Relaxed structures from a DFT study of Co on Ag's site at the 1/2⟨110⟩ edge dislocation in Ag (Fm-3m)

They can include metastable forms and reference structures, such as a clean host or a free molecule. Learned potentials proposed many of the starting structures, and made any amorphous part.

The defect in the dipole's cell (Ag743Co, net moment 1.6 μB), relaxed in PBEsol with the first 506 atoms held:
744
Lattice="44.7243 0 0 0.0742 28.0606 2.4825 0 0 9.93" pbc="T T T"
Ag 2.851 1.278 0.74
Ag 17.828 1.309 0.727
Ag 5.831 1.37 0.713
Ag 8.823 1.406 0.7
Ag 11.834 1.407 0.698
Ag 14.84 1.382 0.706
Ag 21.371 8.113 0.733
Ag 26.768 0.944 0.816
Ag 29.738 0.881 0.825
Ag 32.713 0.858 0.827
Ag 23.794 1.052 0.793
Ag 20.813 1.187 0.76
Ag 2.205 8.219 0.763
Ag 18.615 8.267 0.823
Ag 4.942 8.344 0.886
Ag 15.89 8.344 0.969
Ag 7.666 8.354 1.034
Ag 10.408 8.318 1.119
Ag 13.159 8.323 1.093
Ag 7.291 3.689 1.427
Ag 10.323 3.689 1.405
Ag 13.361 3.683 1.412
Ag 16.388 3.652 1.448
Ag 22.384 3.413 1.539
Ag 1.283 3.509 1.516
Ag 19.396 3.549 1.497
Ag 4.277 3.631 1.471
Ag 28.517 10.221 1.529
Ag 31.339 10.193 1.513
Ag 28.304 3.215 1.581
Ag 31.247 3.175 1.585
Ag 34.188 3.17 1.587
Ag 37.128 3.201 1.586
Ag 25.353 3.294 1.567
Ag 40.073 3.27 1.574
Ag 43.03 3.377 1.551
Ag 25.702 10.288 1.553
Ag 22.903 10.407 1.585
Ag 20.121 10.562 1.635
Ag 25.831 17.373 1.585
Ag 3.462 10.659 1.667
Ag 6.243 10.733 1.748
Ag 17.342 10.686 1.708
Ag 23.053 17.515 1.652
Ag 20.268 17.665 1.696
Ag 14.646 17.824 1.748
Ag 17.464 17.769 1.726
Ag 9.02 10.729 1.817
Ag 11.79 10.718 1.832
Ag 14.562 10.723 1.789
Ag 8.997 17.844 1.758
Ag 11.822 17.844 1.761
Ag 8.808 5.973 2.09
Ag 11.844 5.965 2.076
Ag 14.892 5.957 2.115
Ag 17.975 5.896 2.209
Ag 5.738 5.956 2.161
Ag 41.464 5.625 2.344
Ag 23.972 5.651 2.331
Ag 44.409 5.737 2.311
Ag 21.005 5.773 2.288
Ag 2.676 5.865 2.253
Ag 27.299 19.698 2.344
Ag 29.819 5.511 2.363
Ag 32.726 5.492 2.366
Ag 35.631 5.503 2.367
Ag 38.542 5.545 2.361
Ag 26.904 5.562 2.354
Ag 27.154 12.611 2.386
Ag 29.958 12.569 2.353
Ag 24.356 12.707 2.422
Ag 7.437 27.154 2.445
Ag 10.408 27.176 2.444
Ag 13.383 27.163 2.445
Ag 21.567 12.853 2.458
Ag 18.78 12.996 2.5
Ag 4.818 13.067 2.527
Ag 24.57 19.807 2.48
Ag 25.29 26.754 2.535
Ag 22.306 26.885 2.501
Ag 19.326 27.015 2.471
Ag 4.472 27.089 2.455
Ag 16.354 27.112 2.452
Ag 7.614 13.105 2.576
Ag 10.404 13.104 2.605
Ag 13.193 13.098 2.594
Ag 15.985 13.076 2.55
Ag 21.801 19.961 2.551
Ag 18.983 20.08 2.573
Ag 7.549 20.188 2.581
Ag 10.413 20.203 2.584
Ag 13.275 20.193 2.583
Ag 16.134 20.155 2.579
Ag 28.276 26.666 2.561
Ag 1.36 1.215 3.238
Ag 4.34 1.331 3.207
Ag 19.32 1.252 3.226
Ag 7.325 1.394 3.187
Ag 10.328 1.41 3.181
Ag 13.339 1.399 3.183
Ag 16.335 1.353 3.197
Ag 31.307 7.837 3.17
Ag 34.17 7.833 3.171
Ag 25.595 7.933 3.179
Ag 28.447 7.867 3.174
Ag 37.033 7.854 3.174
Ag 39.893 7.911 3.177
Ag 22.768 8.042 3.195
Ag 42.737 8.008 3.181
Ag 0.821 8.142 3.21
Ag 28.582 14.949 3.192
Ag 25.787 15.014 3.243
Ag 28.253 0.907 3.305
Ag 31.225 0.865 3.309
Ag 25.282 0.993 3.289
Ag 22.304 1.118 3.26
Ag 19.987 8.192 3.252
Ag 3.578 8.291 3.299
Ag 22.998 15.146 3.287
Ag 20.211 15.298 3.324
Ag 17.251 8.322 3.375
Ag 6.304 8.363 3.445
Ag 17.415 15.407 3.36
Ag 6.198 15.457 3.383
Ag 9.004 15.478 3.409
Ag 11.808 15.476 3.415
Ag 14.612 15.46 3.395
Ag 20.63 22.358 3.43
Ag 6.052 22.502 3.391
Ag 8.961 22.537 3.387
Ag 11.866 22.54 3.388
Ag 14.774 22.515 3.392
Ag 17.692 22.455 3.404
Ag 14.527 8.338 3.522
Ag 23.609 22.231 3.481
Ag 9.034 8.334 3.572
Ag 11.785 8.315 3.603
Ag 26.657 22.117 3.568
Ag 5.781 3.67 3.93
Ag 8.806 3.692 3.894
Ag 11.843 3.686 3.887
Ag 14.876 3.675 3.91
Ag 23.871 3.349 4.037
Ag 41.549 3.32 4.047
Ag 44.516 3.442 4.017
Ag 20.892 3.481 4.002
Ag 2.778 3.575 3.977
Ag 17.894 3.609 3.955
Ag 27.108 10.249 4.022
Ag 29.928 10.204 4.002
Ag 32.752 10.188 3.993
Ag 24.3 10.341 4.05
Ag 27.222 17.332 4.026
Ag 26.83 3.249 4.058
Ag 29.776 3.19 4.066
Ag 32.718 3.168 4.068
Ag 35.658 3.181 4.069
Ag 38.599 3.23 4.064
Ag 21.511 10.482 4.09
Ag 2.073 10.59 4.115
Ag 24.442 17.438 4.104
Ag 18.733 10.634 4.151
Ag 4.852 10.708 4.189
Ag 15.952 10.715 4.233
Ag 21.663 17.594 4.159
Ag 18.868 17.723 4.195
Ag 7.584 17.835 4.234
Ag 10.41 17.846 4.244
Ag 13.234 17.837 4.239
Ag 16.056 17.802 4.22
Ag 22.225 24.591 4.223
Ag 19.252 24.716 4.192
Ag 7.472 24.844 4.168
Ag 16.298 24.805 4.175
Ag 10.412 24.866 4.168
Ag 13.353 24.854 4.169
Ag 7.633 10.738 4.27
Ag 10.406 10.721 4.314
Ag 13.175 10.72 4.3
Ag 28.23 24.369 4.316
Ag 25.218 24.456 4.268
Ag 16.433 5.937 4.64
Ag 7.278 5.972 4.6
Ag 10.327 5.968 4.559
Ag 13.363 5.963 4.571
Ag 19.499 5.839 4.736
Ag 4.199 5.92 4.693
Ag 28.363 5.532 4.842
Ag 31.273 5.498 4.847
Ag 34.178 5.494 4.849
Ag 37.086 5.52 4.848
Ag 25.441 5.602 4.827
Ag 40.001 5.581 4.837
Ag 22.495 5.708 4.795
Ag 42.932 5.678 4.812
Ag 1.173 5.801 4.769
Ag 28.556 12.584 4.85
Ag 25.754 12.651 4.886
Ag 22.96 12.776 4.922
Ag 25.937 19.738 4.901
Ag 5.954 27.127 4.931
Ag 14.869 27.143 4.93
Ag 17.839 27.069 4.942
Ag 8.922 27.17 4.926
Ag 11.896 27.174 4.927
Ag 20.174 12.93 4.96
Ag 17.383 13.045 5.007
Ag 6.216 13.094 5.035
Ag 23.192 19.886 5.006
Ag 20.397 20.026 5.048
Ag 26.782 26.703 5.033
Ag 23.798 26.817 5.001
Ag 20.815 26.952 4.968
Ag 9.01 13.107 5.078
Ag 11.798 13.101 5.087
Ag 14.588 13.092 5.058
Ag 17.561 20.123 5.059
Ag 8.981 20.199 5.065
Ag 11.844 20.201 5.067
Ag 14.705 20.178 5.064
Ag 29.774 26.643 5.051
Ag 20.813 1.187 5.725
Ag 2.851 1.278 5.705
Ag 17.828 1.309 5.692
Ag 5.831 1.37 5.678
Ag 8.823 1.406 5.665
Ag 11.834 1.407 5.663
Ag 14.84 1.382 5.671
Ag 29.877 7.848 5.654
Ag 32.739 7.832 5.652
Ag 35.602 7.84 5.655
Ag 27.019 7.895 5.659
Ag 38.464 7.878 5.658
Ag 24.177 7.982 5.667
Ag 41.318 7.954 5.66
Ag 21.371 8.113 5.698
Ag 44.147 8.07 5.673
Ag 2.206 8.219 5.728
Ag 27.184 14.973 5.7
Ag 24.391 15.073 5.749
Ag 26.768 0.944 5.781
Ag 29.738 0.881 5.79
Ag 32.713 0.858 5.792
Ag 23.794 1.052 5.758
Ag 18.615 8.267 5.788
Ag 21.605 15.224 5.789
Ag 18.814 15.36 5.824
Ag 4.942 8.344 5.851
Ag 15.89 8.344 5.934
Ag 16.013 15.44 5.86
Ag 7.601 15.472 5.88
Ag 10.407 15.479 5.898
Ag 13.21 15.471 5.89
Ag 22.113 22.297 5.934
Ag 19.157 22.411 5.897
Ag 7.507 22.523 5.871
Ag 10.414 22.542 5.87
Ag 13.32 22.531 5.872
Ag 16.231 22.489 5.879
Ag 7.666 8.354 5.999
Ag 25.123 22.168 6.002
Ag 10.408 8.318 6.084
Ag 13.159 8.323 6.058
Ag 28.201 22.086 6.099
Ag 4.277 3.631 6.436
Ag 7.291 3.689 6.392
Ag 10.324 3.689 6.37
Ag 13.361 3.683 6.378
Ag 16.388 3.652 6.413
Ag 28.304 3.215 6.546
Ag 25.353 3.294 6.532
Ag 40.073 3.27 6.54
Ag 22.384 3.413 6.504
Ag 43.03 3.377 6.516
Ag 1.283 3.509 6.481
Ag 19.396 3.549 6.462
Ag 28.517 10.221 6.494
Ag 31.34 10.193 6.478
Ag 25.702 10.289 6.518
Ag 25.831 17.373 6.55
Ag 31.247 3.175 6.55
Ag 34.188 3.17 6.552
Ag 37.128 3.201 6.55
Ag 22.903 10.407 6.55
Ag 20.121 10.562 6.6
Ag 3.462 10.659 6.632
Ag 23.053 17.515 6.617
Ag 8.942 24.859 6.65
Ag 6.243 10.733 6.713
Ag 17.343 10.687 6.673
Ag 20.268 17.665 6.661
Ag 8.997 17.844 6.723
Ag 11.822 17.844 6.725
Ag 14.646 17.824 6.713
Ag 17.464 17.769 6.691
Ag 23.719 24.522 6.727
Ag 20.736 24.657 6.689
Ag 6.001 24.819 6.653
Ag 14.825 24.834 6.654
Ag 17.773 24.765 6.664
Ag 11.883 24.864 6.651
Ag 9.02 10.73 6.781
Ag 11.79 10.718 6.797
Ag 14.563 10.723 6.754
Ag 26.722 24.403 6.775
Ag 11.843 5.965 7.041
Ag 5.738 5.956 7.126
Ag 8.807 5.973 7.055
Ag 14.893 5.957 7.08
Ag 2.676 5.865 7.218
Ag 17.974 5.896 7.174
Ag 29.819 5.511 7.328
Ag 32.726 5.492 7.331
Ag 35.631 5.503 7.332
Ag 38.542 5.546 7.326
Ag 26.904 5.562 7.319
Ag 41.464 5.625 7.309
Ag 23.972 5.651 7.296
Ag 44.409 5.737 7.276
Ag 21.005 5.773 7.252
Ag 29.958 12.569 7.318
Ag 27.299 19.698 7.309
Ag 27.154 12.611 7.351
Ag 24.356 12.707 7.386
Ag 21.567 12.853 7.423
Ag 24.57 19.807 7.445
Ag 19.326 27.015 7.436
Ag 4.472 27.089 7.42
Ag 16.354 27.112 7.416
Ag 7.437 27.154 7.41
Ag 10.408 27.176 7.409
Ag 13.383 27.163 7.411
Ag 18.78 12.996 7.465
Ag 4.818 13.067 7.492
Ag 7.614 13.105 7.541
Ag 15.985 13.076 7.515
Ag 21.801 19.961 7.516
Ag 18.983 20.08 7.538
Ag 7.549 20.188 7.546
Ag 10.413 20.203 7.549
Ag 13.275 20.193 7.548
Ag 16.134 20.155 7.544
Ag 28.276 26.666 7.526
Ag 25.29 26.754 7.5
Ag 22.306 26.885 7.466
Ag 10.404 13.104 7.57
Ag 13.192 13.098 7.559
Ag 10.327 1.41 8.146
Ag 13.339 1.398 8.148
Ag 31.307 7.837 8.135
Ag 34.17 7.833 8.136
Ag 25.595 7.933 8.144
Ag 28.447 7.867 8.139
Ag 37.033 7.854 8.139
Ag 39.893 7.911 8.141
Ag 42.737 8.008 8.146
Ag 22.304 1.118 8.225
Ag 1.36 1.215 8.203
Ag 4.34 1.331 8.172
Ag 19.32 1.252 8.191
Ag 7.325 1.394 8.152
Ag 16.335 1.353 8.162
Ag 22.768 8.043 8.16
Ag 0.821 8.142 8.175
Ag 19.987 8.192 8.217
Ag 28.582 14.949 8.157
Ag 25.787 15.014 8.208
Ag 28.253 0.907 8.27
Ag 31.225 0.865 8.274
Ag 25.282 0.993 8.254
Ag 3.578 8.291 8.264
Ag 17.251 8.322 8.34
Ag 22.998 15.146 8.252
Ag 20.211 15.298 8.289
Ag 17.414 15.407 8.325
Ag 6.198 15.457 8.348
Ag 6.304 8.363 8.41
Ag 9.004 15.478 8.374
Ag 11.808 15.476 8.38
Ag 14.612 15.46 8.36
Ag 23.609 22.231 8.445
Ag 20.63 22.358 8.395
Ag 6.052 22.502 8.356
Ag 8.961 22.537 8.352
Ag 11.866 22.54 8.353
Ag 14.774 22.515 8.357
Ag 17.692 22.455 8.369
Ag 9.034 8.333 8.537
Ag 14.527 8.338 8.487
Ag 26.657 22.117 8.533
Ag 11.785 8.315 8.568
Ag 2.778 3.575 8.942
Ag 17.894 3.609 8.92
Ag 5.782 3.67 8.895
Ag 8.805 3.692 8.86
Ag 11.843 3.686 8.852
Ag 14.877 3.675 8.874
Ag 26.83 3.249 9.023
Ag 29.776 3.19 9.031
Ag 32.718 3.168 9.033
Ag 35.658 3.181 9.034
Ag 38.599 3.23 9.029
Ag 23.871 3.349 9.002
Ag 41.55 3.319 9.012
Ag 44.516 3.442 8.982
Ag 20.893 3.481 8.967
Ag 27.108 10.249 8.987
Ag 29.928 10.204 8.967
Ag 32.752 10.188 8.958
Ag 24.3 10.341 9.015
Ag 27.222 17.332 8.99
Ag 21.51 10.483 9.055
Ag 2.073 10.59 9.08
Ag 18.732 10.634 9.116
Ag 24.442 17.438 9.068
Ag 21.663 17.594 9.123
Ag 7.472 24.844 9.133
Ag 16.298 24.805 9.14
Ag 10.413 24.866 9.133
Ag 13.353 24.854 9.134
Ag 4.852 10.708 9.154
Ag 7.633 10.737 9.235
Ag 15.952 10.715 9.198
Ag 18.868 17.723 9.159
Ag 7.584 17.835 9.198
Ag 10.41 17.847 9.208
Ag 13.234 17.837 9.203
Ag 16.056 17.802 9.184
Ag 25.218 24.456 9.233
Ag 22.225 24.591 9.188
Ag 19.252 24.716 9.157
Ag 10.405 10.721 9.279
Ag 13.175 10.721 9.265
Ag 28.231 24.369 9.281
Ag 10.328 5.968 9.524
Ag 13.363 5.963 9.535
Ag 16.434 5.937 9.606
Ag 7.278 5.973 9.566
Ag 1.173 5.801 9.734
Ag 19.5 5.839 9.701
Ag 4.199 5.92 9.658
Ag 28.363 5.532 9.807
Ag 31.273 5.498 9.812
Ag 34.178 5.494 9.814
Ag 37.086 5.52 9.813
Ag 25.441 5.602 9.792
Ag 40.001 5.581 9.802
Ag 22.495 5.708 9.76
Ag 42.932 5.678 9.777
Ag 28.556 12.584 9.816
Ag 25.754 12.651 9.851
Ag 22.961 12.776 9.887
Ag 20.174 12.93 9.925
Ag 25.937 19.739 9.865
Ag 20.815 26.952 9.932
Ag 5.954 27.127 9.895
Ag 14.869 27.143 9.894
Ag 17.839 27.069 9.906
Ag 8.921 27.17 9.89
Ag 11.896 27.174 9.892
Ag 17.383 13.045 9.972
Ag 6.216 13.094 10
Ag 9.01 13.106 10.043
Ag 14.588 13.092 10.023
Ag 23.192 19.886 9.97
Ag 20.397 20.026 10.012
Ag 17.561 20.123 10.023
Ag 8.981 20.199 10.029
Ag 11.844 20.201 10.031
Ag 14.705 20.178 10.028
Ag 29.774 26.643 10.015
Ag 26.782 26.703 9.997
Ag 23.798 26.817 9.965
Ag 11.798 13.101 10.052
Ag 29.877 7.848 10.619
Ag 32.739 7.832 10.617
Ag 35.602 7.84 10.62
Ag 27.019 7.895 10.624
Ag 38.464 7.878 10.623
Ag 24.177 7.982 10.632
Ag 41.318 7.954 10.625
Ag 44.147 8.07 10.638
Ag 27.184 14.973 10.664
Ag 24.391 15.073 10.713
Ag 21.605 15.224 10.753
Ag 16.014 15.439 10.824
Ag 18.814 15.36 10.788
Ag 7.601 15.472 10.844
Ag 7.507 22.523 10.835
Ag 10.414 22.542 10.834
Ag 13.32 22.531 10.836
Ag 16.231 22.489 10.843
Ag 10.406 15.479 10.862
Ag 13.21 15.471 10.854
Ag 22.113 22.297 10.898
Ag 19.158 22.411 10.861
Ag 25.123 22.168 10.966
Ag 28.2 22.085 11.064
Ag 6.002 24.819 11.617
Ag 14.825 24.834 11.618
Ag 17.773 24.765 11.628
Ag 8.943 24.859 11.614
Ag 11.883 24.864 11.615
Ag 26.722 24.403 11.739
Ag 23.719 24.522 11.691
Ag 20.736 24.657 11.653
Ag 35.689 0.869 0.829
Ag 38.654 0.92 0.824
Ag 41.618 1.016 0.802
Ag 44.592 1.145 0.77
Ag 34.165 10.189 1.511
Ag 36.991 10.21 1.522
Ag 39.812 10.266 1.54
Ag 39.715 17.381 1.549
Ag 42.619 10.369 1.564
Ag 0.684 10.512 1.604
Ag 42.496 17.473 1.651
Ag 0.549 17.631 1.699
Ag 3.351 17.749 1.725
Ag 6.171 17.818 1.744
Ag 32.789 19.721 2.141
Ag 30.033 19.701 2.203
Ag 35.546 19.702 2.181
Ag 32.762 12.557 2.337
Ag 35.566 12.561 2.346
Ag 38.285 19.697 2.267
Ag 38.372 12.595 2.373
Ag 41.173 12.677 2.406
Ag 43.965 12.807 2.442
Ag 2.026 12.96 2.482
Ag 40.97 19.75 2.465
Ag 40.269 26.715 2.545
Ag 43.239 26.838 2.504
Ag 1.499 26.978 2.477
Ag 43.731 19.922 2.557
Ag 1.828 20.052 2.577
Ag 4.683 20.14 2.578
Ag 31.276 26.632 2.572
Ag 34.29 26.626 2.573
Ag 37.294 26.643 2.567
Ag 34.163 14.932 3.148
Ag 31.375 14.935 3.153
Ag 36.955 14.938 3.18
Ag 39.751 14.996 3.224
Ag 34.202 0.859 3.31
Ag 37.171 0.889 3.311
Ag 40.134 0.963 3.299
Ag 43.104 1.082 3.27
Ag 42.541 15.104 3.278
Ag 0.601 15.261 3.319
Ag 3.394 15.387 3.352
Ag 0.187 22.321 3.43
Ag 3.13 22.429 3.403
Ag 41.92 22.179 3.476
Ag 38.88 22.084 3.58
Ag 29.737 22.071 3.652
Ag 32.775 22.069 3.678
Ag 35.809 22.065 3.66
Ag 30.003 17.311 3.95
Ag 32.775 17.317 3.917
Ag 35.546 17.304 3.939
Ag 35.578 10.195 3.998
Ag 38.403 10.23 4.013
Ag 41.218 10.31 4.034
Ag 38.327 17.321 3.998
Ag 44.016 10.435 4.065
Ag 41.103 17.401 4.094
Ag 43.877 17.559 4.164
Ag 1.946 17.697 4.198
Ag 4.759 17.79 4.218
Ag 43.315 24.547 4.221
Ag 1.569 24.681 4.194
Ag 4.527 24.783 4.174
Ag 31.261 24.349 4.347
Ag 34.295 24.346 4.349
Ag 37.329 24.346 4.325
Ag 40.333 24.417 4.281
Ag 31.405 19.715 4.643
Ag 34.164 19.713 4.631
Ag 36.905 19.679 4.713
Ag 31.361 12.561 4.825
Ag 34.165 12.557 4.821
Ag 36.97 12.571 4.841
Ag 28.665 19.689 4.751
Ag 39.774 12.626 4.871
Ag 42.571 12.736 4.907
Ag 0.632 12.888 4.944
Ag 39.613 19.707 4.894
Ag 2.986 27.038 4.946
Ag 3.42 13.023 4.986
Ag 42.341 19.849 5.026
Ag 38.78 26.673 5.043
Ag 41.757 26.78 5.01
Ag 44.732 26.912 4.972
Ag 0.412 19.994 5.057
Ag 3.254 20.102 5.062
Ag 6.115 20.168 5.062
Ag 32.783 26.626 5.057
Ag 35.793 26.629 5.054
Ag 32.77 14.934 5.628
Ag 35.559 14.929 5.644
Ag 44.594 1.149 5.737
Ag 29.98 14.939 5.652
Ag 38.354 14.954 5.683
Ag 41.147 15.039 5.737
Ag 35.688 0.868 5.794
Ag 38.652 0.918 5.789
Ag 41.616 1.015 5.768
Ag 43.93 15.188 5.785
Ag 1.994 15.332 5.819
Ag 4.794 15.43 5.85
Ag 43.433 22.262 5.931
Ag 1.664 22.382 5.897
Ag 4.593 22.47 5.878
Ag 40.428 22.126 6.011
Ag 37.354 22.05 6.114
Ag 31.261 22.069 6.155
Ag 34.29 22.064 6.155
Ag 31.392 17.316 6.41
Ag 34.163 17.313 6.404
Ag 36.937 17.297 6.448
Ag 34.166 10.19 6.476
Ag 36.991 10.209 6.487
Ag 39.812 10.265 6.506
Ag 42.619 10.369 6.531
Ag 28.615 17.314 6.468
Ag 39.715 17.341 6.533
Ag 0.684 10.514 6.57
Ag 42.482 17.488 6.62
Ag 0.542 17.636 6.666
Ag 3.348 17.751 6.692
Ag 6.169 17.818 6.709
Ag 41.832 24.486 6.734
Ag 0.087 24.621 6.69
Ag 3.052 24.738 6.665
Ag 32.779 24.347 6.835
Ag 35.817 24.336 6.819
Ag 29.744 24.354 6.817
Ag 38.834 24.354 6.792
Ag 32.786 19.72 7.108
Ag 30.032 19.701 7.17
Ag 35.539 19.695 7.151
Ag 32.763 12.56 7.303
Ag 35.568 12.564 7.313
Ag 38.373 12.597 7.339
Ag 38.258 19.65 7.307
Ag 41.173 12.679 7.373
Ag 43.963 12.813 7.408
Ag 2.025 12.962 7.447
Ag 1.5 26.98 7.442
Ag 40.939 19.784 7.502
Ag 43.72 19.931 7.533
Ag 1.824 20.054 7.544
Ag 4.682 20.141 7.545
Ag 31.277 26.631 7.538
Ag 34.291 26.623 7.538
Ag 37.29 26.64 7.531
Ag 40.265 26.713 7.511
Ag 43.247 26.848 7.475
Ag 31.378 14.937 8.118
Ag 34.168 14.937 8.115
Ag 36.961 14.949 8.148
Ag 43.101 1.077 8.234
Ag 39.75 14.999 8.198
Ag 42.535 15.122 8.247
Ag 34.203 0.858 8.274
Ag 37.172 0.887 8.275
Ag 40.134 0.961 8.262
Ag 0.599 15.264 8.285
Ag 3.393 15.388 8.317
Ag 41.947 22.202 8.446
Ag 0.192 22.326 8.397
Ag 3.131 22.43 8.368
Ag 38.91 22 8.569
Ag 29.738 22.072 8.618
Ag 32.779 22.067 8.644
Ag 35.812 22.055 8.619
Ag 30.007 17.312 8.915
Ag 32.784 17.321 8.883
Ag 35.563 17.319 8.906
Ag 35.579 10.196 8.963
Ag 38.403 10.233 8.978
Ag 41.217 10.312 8.999
Ag 44.015 10.438 9.03
Ag 38.343 17.349 8.989
Ag 41.087 17.443 9.07
Ag 43.869 17.565 9.128
Ag 4.528 24.783 9.141
Ag 1.941 17.699 9.162
Ag 4.757 17.79 9.183
Ag 40.322 24.391 9.242
Ag 43.325 24.554 9.196
Ag 1.573 24.684 9.16
Ag 31.262 24.349 9.312
Ag 34.302 24.343 9.312
Ag 37.339 24.331 9.278
Ag 31.412 19.715 9.607
Ag 34.184 19.717 9.601
Ag 28.667 19.689 9.716
Ag 36.965 19.699 9.703
Ag 31.361 12.561 9.789
Ag 34.164 12.559 9.786
Ag 36.97 12.577 9.806
Ag 39.773 12.632 9.838
Ag 42.569 12.742 9.871
Ag 0.633 12.886 9.908
Co 39.607 19.663 9.858
Ag 44.736 26.914 9.941
Ag 2.988 27.039 9.912
Ag 3.421 13.022 9.95
Ag 42.276 19.856 9.979
Ag 0.394 19.994 10.02
Ag 3.249 20.101 10.026
Ag 6.114 20.168 10.027
Ag 32.786 26.625 10.02
Ag 35.798 26.626 10.017
Ag 38.78 26.667 10.005
Ag 41.749 26.768 9.973
Ag 29.98 14.939 10.615
Ag 32.77 14.934 10.593
Ag 35.559 14.935 10.607
Ag 38.354 14.965 10.652
Ag 41.145 15.052 10.702
Ag 43.934 15.182 10.746
Ag 1.998 15.329 10.783
Ag 4.796 15.429 10.814
Ag 4.591 22.47 10.843
Ag 40.385 22.04 10.946
Ag 43.425 22.25 10.901
Ag 1.661 22.378 10.862
Ag 31.26 22.069 11.119
Ag 34.289 22.069 11.121
Ag 37.335 22.08 11.073
Ag 28.614 17.314 11.432
Ag 31.391 17.316 11.374
Ag 34.163 17.316 11.368
Ag 36.934 17.305 11.421
Ag 3.05 24.737 11.631
Ag 38.845 24.361 11.747
Ag 41.81 24.455 11.689
Ag 0.082 24.615 11.656
Ag 32.778 24.349 11.798
Ag 35.815 24.347 11.787
Ag 29.744 24.354 11.782
